Computed values

Task: estimate the DFT (LDA) result for orthorhombic vanadium monotelluride (VTe) in Cmcm, #63 (-1.2% axial strain in the [100] direction).
Answer: total magnetic moment per atom 0.00 μB/atom

Q: What does DFT (r2SCAN) give for trigonal GaInNSb in P3m1, #156?
A: The length of lattice vector a is 3.431 Å, the cell length c is 16.30 Å, the volumetric mass density is 6.402 g/cm³, the mean nearest-neighbour (NN) spacing is 2.360 Å, the minimum first-shell distance around Ga is 1.891 Å and the longest Ga bond length in the first coordination shell is 2.077 Å.

Q: What does MACE-MPA-0 (machine-learned potential) give for trigonal MgAs2O6 in P-31m, #162?
A: The lowest optical-branch frequency at the BZ center (negative for an imaginary mode) is 187.6 1/cm.

Q: What does HSE12s give for tetragonal NiPt4Fe5 in P4/mmm, #123?
A: The mean density of states in a window of roughly ±0.2 eV centred on EF is 0.400 states/eV per atom, the spin polarisation in the vicinity of the Fermi level is -47.65 % and the largest on-site spin moment is 3.554 Bohr magnetons.

Q: What does r2SCAN+rVV10 give for tetragonal NiMnP in P4/nmm, #129?
A: The theoretical energy band gap is 0.00 eV.

Task: estimate the r2SCAN+D3(BJ) result for C12H4Br4O2 in P21/c (at 6 GPa) (remark: without LO-TO splitting).
Answer: highest Γ-point phonon frequency 3240 1/cm

Q: What does PBEsol+SOC give for TaTiMoPd in P4mm (+1.5% shear strain between [100] and [001])?
A: The mean density of states in a window of roughly ±0.2 eV centred on EF is 0.805 states/eV per atom and the average band velocity magnitude at EF is 3.255 10⁵ m/s.

Task: estimate the DFT-PBEsol result for cubic GaCsCl3 in Pm-3m, #221 (P1 before optimization).
Answer: bulk elastic modulus 36 GPa

Q: What does DFT (r2SCAN) give for rhombohedral ordered PbSnS1.5Se0.5 in R-3m, #166?
A: The length of lattice vector a is 4.204 Å, the cell length c is 41.19 Å, the volumetric mass density is 6.534 g/cm³ and the mean nearest-neighbour (NN) spacing is 2.953 Å.

Task: estimate the hybrid DFT (HSE06) result for EuCoRh4P2 in Immm.
Answer: mean density of states in a window of roughly ±0.2 eV centred on EF 0.600 states/eV per atom, spin polarisation in the vicinity of the Fermi level 9.46 % and largest on-site spin moment 6.718 Bohr magnetons

Task: estimate the DFT (LDA) result for orthorhombic Al2NAs in Pmma, #51.
Answer: mean density of states in a window of roughly ±0.2 eV centred on EF 0.021 states/eV per atom

Q: What does hybrid DFT (HSE06) give for monoclinic V2OF5 in C2, #5?
A: The largest on-site spin moment is 1.557 Bohr magnetons.